r2SCAN run on HfNb5O24Sc6 [P-1] finished: atomic volume = 11.8 Å^3/atom
r2SCAN+rVV10 run on CsNa2TlHfO4 [Ima2] finished: enthalpy of formation = -2.11 eV/atom
the study of a defect (r2SCAN+rVV10, against HSE06's band edges, with one trapped carrier's self-interaction removed) run on CdMg2Se2Te [Cmc21], substitutional Ag impurity at the Cd site finished: mid-gap defect formation energy in the most favourable chemical-potential limit = 0.59 eV
r2SCAN run on CoLaY [Immm] finished: mass density = 5.84 g/cc, E_compound − E_competing phases = 71 meV/atom, E_coh per atom = 4.27 eV/atom, DOS at EF = 0.70 per eV per atom
r2SCAN+rVV10 run on F6SnSr(11-20) slab [R-3], against: CdTe finished: ionisation energy I at the semilocal level = 10.25 eV, electron affinity at the semilocal level = 4.40 eV
r2SCAN run on La2O2Te2Zn [P42/nmc] finished: atomic volume = 23.7 Å^3/atom
r2SCAN run on Li3MgNbO5(12-1) slab [P-1] finished: surface energy per unit area = 1.05 J m⁻²
r2SCAN run on BaCaH6KLi(110) slab [F-43m] finished: surface energy per unit area = 0.39 J m⁻²